First-principles data

When a Ga atom (bonded to 4 O; 3.48 Å from the defect) at an O vacancy holding one H (charge -1; as H on metal; the missing O was bonded to 3 Ga; nearest metals Ga at 1.9 Å, Ga at 2.4 Å, Ga at 2.5 Å, Ga at 2.7 Å and Zn at 3.4 Å) in amorphous phase of InGaZnO4 (3 K/ps quench) is calculated with HSE06 on r2SCAN geometries (remark: such values missed their lab check; a learned potential made the glass; it may ionize in a larger cell; metals trap two of the electrons, and in HSE06 such forms are almost never as stable as charge +1), the nuclear quadrupole coupling constant C_Q of ⁷¹Ga is 21.7 MHz.

We ran LAK on r2SCAN geometries on a Ga atom (with a share of the trapped electrons; neighbours O at 1.88, 2.01 and 2.04 Å; nearest metal Ga at 2.52 Å; 1.55 Å from the defect) at an O vacancy (charge 0; the missing O was bonded to 3 Ga; nearest metals Ga at 1.5 Å, Ga at 1.7 Å, Ga at 2.6 Å, Ga at 3.4 Å and Zn at 3.4 Å) in amorphous 1:2:1 indium-gallium-zinc oxide (remark: such values missed their lab check; a learned potential made the glass) and found that its nuclear quadrupole coupling constant C_Q of ⁷¹Ga is 25.2 MHz and its quadrupole asymmetry parameter η is 0.79.

When a Ga atom (bonded to 4 O and 1 H; to 5 O without the defect; 1.93 Å from the defect) at an O vacancy holding one H (charge -1; as H on metal; the missing O was bonded to 3 Ga; nearest metals Ga at 1.3 Å, Ga at 1.6 Å, Ga at 2.6 Å, Ga at 3.5 Å and Ga at 3.5 Å) in a-Ga2O3 is calculated with LAK on r2SCAN geometries (remark: such values missed their lab check; a learned potential made the glass; metals trap two of the electrons, and in HSE06 such forms are almost never as stable as charge +1), the nuclear quadrupole coupling constant C_Q of ⁷¹Ga is -20.5 MHz.

We ran HSE06 on r2SCAN geometries on a Ga atom (bonded to 4 O; 3.41 Å from the defect) at an O vacancy (charge 0; the missing O was bonded to 2 In and 2 Zn; nearest metals Zn at 1.6 Å, Zn at 1.9 Å, In at 2.1 Å, In at 2.5 Å and Ga at 3.4 Å) in amorphous In-Ga-Zn oxide (In:Ga:Zn = 2:1:1) (remark: such values missed their lab check; a learned potential made the glass) and found that its nuclear quadrupole coupling constant C_Q of ⁷¹Ga is -16.5 MHz.